Within DFT-PBE, the Hf-Fe compound HfFe₂ in Fd-3m (remark: doubtful: it includes the strain energy of another functional's geometry) is found to have a formation enthalpy of -0.3 eV atom⁻¹.
Within PET-MAD-S 1.6 (machine-learned potential), titanium tantalum silicide (TiTaSi₂) in Pm is found to have a formation enthalpy of -0.4 eV atom⁻¹.
Within MS2, yttrium platinum antimonide (YPt₂Sb₂) in I4/mmm (remark: doubtful: it includes the strain energy of another functional's geometry) is found to have a formation enthalpy of -0.6 eV atom⁻¹.
the Ag-Cu-Al compound Ag₃Cu₃Al₂ in Pm was studied in PET-OMAD-S (machine-learned potential), where its formation enthalpy equals -0.1 eV atom⁻¹.
Within DFT-r2SCAN, gallium germanide (Ga₄Ge) in R-3m (remark: doubtful: it includes the strain energy of another functional's geometry) is found to have a formation enthalpy of 0.1 eV atom⁻¹.
TaSi2 in Fm-3m was studied in PW91 (remark: doubtful: it includes the strain energy of another functional's geometry), where its formation enthalpy equals 0.4 eV atom⁻¹. In the lab, TaSi2 (P6222) shows a formation enthalpy of -119.2 kJ/mol (298 K).
SnZrTe3 in R3m was studied in DFT-PBE (remark: doubtful: it includes the strain energy of another functional's geometry), where its formation enthalpy equals -0.4 eV atom⁻¹.
Within DFT-PBEsol, Ru8GeSi7 in R3 is found to have a formation enthalpy of -0.6 eV atom⁻¹.
Ge₆Sn₂Se₇Te in Pm was studied in DFT (LDA), where its formation enthalpy equals -0.2 eV atom⁻¹.
Within PET-OMAD-S (machine-learned potential), beryllium hafnium aluminum antimonide (Be₂Hf₂AlSb) in P-6m2 is found to have a formation enthalpy of -0.2 eV atom⁻¹.
InBAsSb in R3m was studied in PET-MAD-S 1.6 (machine-learned potential), where its formation enthalpy equals 0.1 eV atom⁻¹.
Within PBE+U, strontium nickel oxide (Sr₃Ni₂O₅) in Cm is found to have a formation enthalpy of -2.2 eV atom⁻¹.
SnGe in P2 was studied in DFT-PBE, where its formation enthalpy equals 0.2 eV atom⁻¹.
bismuth ruthenium iron oxide (Bi₂RuFeO₆) in R3 was studied in DFT-PBEsol (remark: doubtful: it includes the strain energy of another functional's geometry), where its formation enthalpy equals -1.1 eV atom⁻¹.
Within PET-OMat-S (machine-learned potential), yttrium scandium nitride (YSc₂N₃) in C2/c is found to have a formation enthalpy of -1.9 eV atom⁻¹.
Within WC, RuB2-type osmium diboride (remark: doubtful: it includes the strain energy of another functional's geometry) is found to have a formation enthalpy of -0.3 eV atom⁻¹.
the Ba-Cd-Pb compound BaCdPb₂ in Amm2 was studied in SevenNet-0 (machine-learned potential) (remark: doubtful: it relaxed to a cell whose proportions differ from the given one's by over 8%), where its formation enthalpy equals -0.3 eV atom⁻¹.
Within DFT-PBEsol, Zn₂CaS₂Se in P3m1 is found to have a formation enthalpy of -1.0 eV atom⁻¹.
scandium gallium zinc oxide (ScGaZnO₄) in R3m was studied in SevenNet-0 (machine-learned potential), where its formation enthalpy equals -2.4 eV atom⁻¹.
PbSi₃C₃Sn in Pmm2 was studied in PET-OMAD-S (machine-learned potential), where its formation enthalpy equals 0.3 eV atom⁻¹.
Within DFT-PBE, HfSnS2Se2 in P3m1 (remark: doubtful: it includes the strain energy of another functional's geometry) is found to have a formation enthalpy of -0.9 eV atom⁻¹.
Within DFT-PBEsol, the Ta-Cu-Al compound Ta₂CuAl in Pmmm is found to have a formation enthalpy of -0.1 eV atom⁻¹.
Within WC, GeHfO₃ in Pm-3m is found to have a formation enthalpy of -2.1 eV atom⁻¹.
cesium lanthanum tantalum oxide (Cs₂LaTa₂O₈) in P4/mmm was studied in DFT-r2SCAN (remark: doubtful: it includes the strain energy of another functional's geometry), where its formation enthalpy equals -2.8 eV atom⁻¹.